RhCu9Al8 in P-3m1 | r2SCAN meta-GGA | energy relative to the most stable decomposition products: 28 meV/atom | electronic DOS g(E$_F$): 0.21 per eV per atom